Compound  Space group  Case  Theory  Remark  ΔE$_{f}$ [eV]
InBTeF4  F-43m  neutral In vacancy, 28-atom cell, from the pure elements  PBE  -  2.59
CsTlClI  P4mm, #99  neutral I vacancy (V$_{I}$), 32-atom supercell, elemental reference states  LDA  doubtful: it includes the strain energy of another functional's geometry  3.63
HgZnS$_{2}$  R3m, #160  neutral S vacancy (V$_{S}$) (next to 3 Hg and 1 Zn), 28-atom supercell, elemental reference states  r2SCAN  -  0.83
NbP  P-6m2  neutral Nb interstitial, 36-atom cell, P-rich  PBEsol  -  7.25